* NiCp(NO) adsorbed on Ni/Si-terminated NiSi(111) precovered with 5.2 Cl per nm², 1.16 nm² cell: rev-vdW-DF2 (remark: the layer rearranges into a higher form than its reference, and a lower one may exist; the search may have missed a lower arrangement of the layer) shortest Ni-Si distance (adsorbate Ni, surface Si) 2.34 angstrom, shortest N-Si distance (adsorbate N, surface Si) 1.81 angstrom, shortest N-Ni distance (adsorbate N, surface Ni) 2.12 angstrom, shortest O-Si distance (adsorbate O, surface Si) 1.75 angstrom, longest Ni-C bond length in the adsorbate 2.21 angstrom, d_max(C-C) within the adsorbate 1.45 angstrom
* zinc-blende silicon carbide, Si_i, 3C polytype, charge +2, spin 1, about C3v symmetry, nucleus: Si with 4 C at 1.82 to 2.01 Å and 1 Si at 2.38 Å, 2.38 Å from the atom with the most spin, mean of 3 alike: r²SCAN on HSE06 geometries (remark: the ground state is unsure; the cell is far too small for this state; the isotropic part lacks core polarization) isotropic HFCC of ²⁹Si -3.79 MHz, silicon-29 dipolar hyperfine coupling constant (A∥ − A_iso)/2 -0.73 MHz
* gas-phase ion-pair formation e⁻ + TeMe(NEt2) → TeMe⁻ + NEt2⁺ (rearranged) + e⁻: PBE0-D3(BJ)//ωB97X-D3(BJ) (remark: not checked against measurements) 0 K thermochemical threshold energy 5.16 eV
* aluminum nitride, (C_N–Be_Al) defect complex, charge +1, spin 1/2, about Cs symmetry, nucleus: Be with 3 N at 1.68 to 1.71 Å and 1 C at 1.85 Å, part of the defect, 1.85 Å from the atom with the most spin: DFT-HSE06 (remark: this charge is never the stable one) smallest-magnitude principal ⁹Be hyperfine value 0.26 MHz, intermediate-magnitude principal ⁹Be hyperfine value 2.13 MHz, principal ⁹Be hyperfine coupling largest in magnitude 2.27 MHz
* TiAlN2 (space group I41/amd, tetragonal), S_i, alternative low-energy site, S replacing and ejecting N, neighbours 3 Al + 3 Ti + 3 N, displaced N host atoms, 0.07 Å from closest ideal N position: DFT-r2SCAN d_min(S-Al) 2.23 angstrom, d_min(S-Ti) 2.26 angstrom, d_min(S-N) 2.79 angstrom
* bare Ge(100), with buckled dimers (p(2×2)), N atom (bonded to 2 C and Sn, and to Ge of the surface; one of 2 alike) of intact adsorbed Sn(NMe2)4, coverage 0.78 per nm²: HSE06 ΔSCF on r²SCAN+rVV10 geometries (remark: its lab check passed, but had no case like this; at best metastable, as a reacted form is lower; less sure, as electrons probably drifted into a level that the hole pulls down) N 1s core-level binding energy (CLBE, from the surface's pre-adsorption vacuum level, aligned to one measured peak) 404.09 eV
* S-decorated O vacancy near the interface of amorphous Al2O3 on amorphous In3GaZn2O8, 0.4 Å deep in a-Al2O3, measured from interface 1: TASK (remark: one site in one model; a metastable level in HSE06; the passivant doesn't stay bonded at the defect; its depth differs with its charge; the same calculation in HSE06 missed its lab check) ε(+4/+3) − E_VBM, a-In3GaZn2O8 1.44 eV
* Ta(CH3)3Cl2 adsorbed on Cl-precovered (7.9 nm⁻²) Si-terminated TaSi2(10-12), surface cell area 1.53 nm²: r²SCAN+rVV10//rev-vdW-DF2 (remark: the same calculation in rev-vdW-DF2 missed its lab check on clean surfaces; the surface itself rearranges; the layer rearranges into a lower form than its reference; may include a further rebuilding of the surface) adsorption energy, with more negative values meaning stronger binding -0.46 eV
* cobalt disilicide (space group Fm-3m, cubic), helium hopping between interstitial positions, via kick-out of Co by He, at the rate-limiting saddle point for 3D diffusion, He coordinated by 8 Si and 6 Co, host Co off-lattice: DFT-r2SCAN (remark: rough, from a coarse k-mesh) Ω_rel 9.8 Å3
* hydrogen-free a-SiOC containing 9 at.% carbon (Si42C10O64 cell), reaction Si-O + CH3OH → Si-OCH3 + H-O of one molecule with one Si-O bond, a single typical 1.67 Å bond between the attacked Si (bound to 3 O, 1 C) and the leaving O (bound to 2 Si, bond angle 131°): PBE0-D3(BJ) on r²SCAN+rVV10 geometries (remark: the glass is a bond-switching model) theoretical Γ-point band gap of the cell before the molecule is introduced 6.71 eV, theoretical Γ–Γ gap of the periodic cell at the reactant-complex geometry 6.71 eV, theoretical supercell bandgap at the Γ point in the transition state 6.73 eV, theoretical HOMO–LUMO gap of the product cell at Γ 6.62 eV
* hexagonal lanthanum oxide, C_O, spin state with total moment 0 μB for defect charge +4 and 1 μB for defect charge +3, metastable form of the defect at charge +4: r²SCAN + one-dimensional multiphonon theory with HSE06 coupling (remark: one charge is never the lowest (negative U); from an extrapolated curve; other routes probably dominate; such values missed their lab check badly, and real capture can be far faster) σ_n(T = 300 K) for direct multiphonon capture of an electron at a defect of charge +4 3.9e-18 cm²
* reaction [MoOF(OH)3(H2O)]⁻(aq) ⇌ [MoOF(OH)4]²⁻(aq) + H⁺(aq): r²SCAN-D4/SMD//B3LYP-D4 with 12 explicit outer waters (remark: the same calculation in ωB97M-V/SMD missed its lab check; the method's mean absolute error on like measurements is 2.6 log units) −log K_a at 25 °C 7.8
* hydroxylated (101) face of α-cristobalite SiO2 with 4.9 OH nm⁻² present as single silanols, band of the O-H stretch of hydrogen-bonded OH bonded to Si (the lower in wavenumber of 2 such; one mode per cell) at the reacting site after the step Ru(chd)(CO)3 → Ru(chd)(CO)2* + CO (chd = 1,3-cyclohexadiene), cell area 1.6 nm²: DFT-PBEsol (remark: such values missed their lab check in r2SCAN+rVV10; the product may have lower forms) wave number (harmonic) 3479 cm⁻¹
* amorphous Ga-Zn oxide (Ga:Zn = 5:1), Zn atom (bonded to 5 O; 3.95 Å from the defect) at interstitial H (charge +1; as a hydroxyl; nearest metals Ga at 2.3 Å, Ga at 2.4 Å, Ga at 2.7 Å, Ga at 2.9 Å and Ga at 3.0 Å): LAK on r²SCAN geometries (remark: such values missed their lab check; a learned potential made the glass) ⁶⁷Zn NQCC (C_Q) 15.9 MHz
* gas-phase protolysis Pt(CH3)2(cod) + PH3 → Pt(CH3)(PH2)(cod) + CH4, cod: 1,5-cyclooctadiene: ωB97X-D3(BJ) S(TS) − ΣS(isolated starting reactants) at 298 K and 1 bar for step 1 of 2 on the singlet path -167.9 J/(mol K), ΔE_ZPE (separated reactants → transition state of singlet step 1 of 2) 7.4 kJ/mol
* P63mc phase of AlN incorporating 1.3×10²¹ Y atoms per cm³ in place of 2.78% of its Al atoms, regularly spaced neutral dopants, constrained to the pristine r2SCAN cell, no SO coupling: DFT-r2SCAN (remark: not checked against measurements) theoretical mean energy of the in-gap dopant band (VBM = 0) 0.10 eV, theoretical low-energy edge of the impurity band in the forbidden gap, measured from the VB top -0.01 eV, theoretical high-energy edge of the impurity band in the forbidden gap, measured from the top of the valence band 0.14 eV, filling factor of the impurity band within the energy gap 100 %, Y-projected weight of the in-gap impurity band 21 %, weight on the first coordination shell of Y of the impurity band (IB) within the bandgap 44 %
* otherwise H-covered Si(001)-2×1, reaction F* + H* → HF(g) (recombinative desorption) at facing atoms of two dimer rows (Si-F and Ge-H), 2.36 nm² cell: r²SCAN+rVV10 (remark: a state with two lone dangling bonds may have a lower, spin-polarized form; its k-points omit Γ, so the gap may be too wide) theoretical HOMO–LUMO gap of the thin slab after reaction (including surface states, any gaseous by-product removed) 1.02 eV
* Si dangling bond (backed by two O and one Si) with added S near the interface of SiO2 on Si(001) (model 2), 0.9 Å deep in a-SiO2, measured from interface 1: DFT-r2SCAN (remark: one site in one model; the defect moves or rebonds away from this site; the site was built around H, so may be tight; a lower structure may be missing; the passivant also bonds to other atoms; includes a wider rearrangement of the stack; not checked against measurements) passivation reaction energy (negative if exothermic) exchanging atoms with orthorhombic S8 (Fermi level at mid-gap of Si) -0.19 eV, passivation reaction energy (negative if exothermic) from H2S, releasing H2, Fermi level at mid-gap of Si 0.09 eV
* Ti5Si3 (space group P63/mcm), N trapped at a vacancy of Ti, the lowest of the inequivalent Ti sites, N next to 5 Ti, including the vacancy's formation, N taken from NH3 with release of H2, removed Ti referred to the pure element: DFT-r2SCAN (remark: not checked against measurements; a site further from the vacancy may bind it more) solution energy without ZPE correction 1.08 eV, solution energy E_sol including zero-point energy 0.65 eV
* AgCl(100), reaction Ag* + Cl* + DME(g) → Ag vacancy + AgCl(DME)(g) (DME = 1,2-dimethoxyethane) at a top Ag atom (originally bonded to 4 Cl), 1.81 nm² surface cell: rev-vdW-DF2//r²SCAN+rVV10 (remark: not checked against measurements; the whole slab distorted, so it may not be the real surface) energy change of the overall reaction per etched atom 1.35 eV
* monoclinic HfO2(010) between Mo(110) electrodes with 5.6 more O per nm², O atom (bonded to 2 Hf at 2.00 to 2.07 Å and 1 Mo at 2.20 Å; 2.8 Å from the defect's centre; 2.0 Å into the monoclinic HfO2(010) from the electrode's outer plane) at Si on Mo's site (0.4 Å into the electrode from the electrode's outer plane) in a stack: DFT-r2SCAN (remark: one small model of the interface; includes a wider rearrangement of the stack) O Bader charge (ground state) -1.28 e, electron gain Δn at the core-hole site (bands within ~1 eV of E_F) -0.03
* tungsten (space group Im-3m, cubic), kink in a ledge lying along [-111] on the (211) surface plane, unreconstructed, from vicinal (15 7 10), kink spacing 8.2 Å, terrace width 11.7 Å, averaged over W atoms with coordination number 8 (cutoff 3.28 Å): DFT-PBEsol displacement u_⊥ from the bulk lattice site (normal to the vicinal plane, positive outwards) -0.18 angstrom, mean bond strain with respect to the bulk crystal -2.7 %, occupied d-band center relative to the Fermi level -2.23 eV
* gaseous SnMe2(vinyl), name: dimethyl(vinyl)tin: binary-encounter-Bethe (BEB) theory on G0W0 levels//ωB97X-D3(BJ) (remark: not checked against measurements) Maxwell-averaged electron ionisation rate coefficient ⟨σv⟩ at T_e = 2 eV 8.6e-16 m³/s, Maxwell-averaged electron ionisation rate coefficient ⟨σv⟩ at T_e = 3 eV 5.4e-15 m³/s, Maxwell-averaged electron ionisation rate coefficient ⟨σv⟩ at T_e = 5 eV 2.9e-14 m³/s, Maxwell-averaged electron ionisation rate coefficient ⟨σv⟩ at T_e = 10 eV 1.3e-13 m³/s
* amorphous InGaZnO4, H on metal at interstitial H (charge -1): DFT-r2SCAN (remark: such values missed their lab check, which had only other elements; a learned potential made the glass; some sites aren't minima in HSE06; some sites include a lasting rearrangement of the glass; most sites probably have a lower form) mean magnitude of the ²H quadrupolar coupling constant C_Q over 66 sites 0.062 MHz, smallest ²H NMR quadrupolar coupling magnitude C_Q in a set of 66 sites 0.024 MHz, max abs(C_Q) for ²H over 66 sites 0.105 MHz, site-to-site variation in the absolute ²H quadrupole coupling constant C_Q (1σ, 66 sites) 0.017 MHz, ⟨abs(C_Q)⟩ of ²H over 16 sites bonded to 1 Ga and 1 Zn 0.066 MHz